DFT results

Crystal, Space group, System, Theory, Remark, Calculated bandgap energy [eV], experimental value
titanium, Im-3m, -, N12-SX, -, 0.00, "band gap = 0 eV (β (bcc), metallic, no gap)"
PtGe2, Pnnm, -, HISS, -, 0.00, "band gap = 0 eV (metallic, no gap)"
Ga2Al2N2PAs, Amm2, "SL with (m, n) = (1, 1)", MS1, -, 0.00, -
Pt3Fe3NbTi, Pmmm, "SL with (m, n) = (2, 2)", r²SCAN, doubtful, 0.00, -
Sn2Ir2SeS, P-1, "SL with (m, n) = (4, 4)", evGW@r2SCAN, -, 1.13, -
AuAgTi2, Pmm2, "SL with (m, n) = (3, 3)", HISS, -, 0.00, -
MnCuNaSe2, P3m1, -, HSE06, -, 1.49, -
SnZrGe2O8, Cmmm, "SL with (m, n) = (2, 2)", revPBE0, -, 4.35, -